First-principles data

We ran r2SCAN meta-GGA on Ta3W6Nb2Mo in #71 and found that its mean separation ⟨d⟩ between niobium and its 8 closest neighbors is 2.779 Å.
We ran r2SCAN meta-GGA on Ti2NbCo6Ga3 in #71 and found that its mean separation ⟨d⟩ between niobium and its 8 closest neighbors is 2.538 Å.